Calculated properties

MACE-MPA-0+D3(BJ) (machine-learned potential) gives GeC2O6 (C222) a highest Gamma-point phonon wavenumber of the calculated cell of 1139 1/cm.